DFT results

## non-crystalline Ta2O5 with 4.7 surface OH groups per square nanometer, reaction Hf(NMe2)4 → HfC8H24N4(H2)* (in which the surface's O-H bond parts, with what it took from the surface in brackets; Hf(NMe2)4 = tetrakis(dimethylamido)hafnium) at a full inhibitor layer of trimethoxy(propyl)silane (bound by Si(nPr)(OMe)3 + H* → SiC5H13O2* + CH4O; 1.6 per nm²), supercell area of 1.27 nm²
rev-vdW-DF2//r2SCAN+rVV10 results
remark: not checked against measurements; one patch of a glass that a learned potential made; the slab has a lower form; the top may be a constrained point on the way into the layer
ΔE_TS (vs. separated reactants): 0.18 eV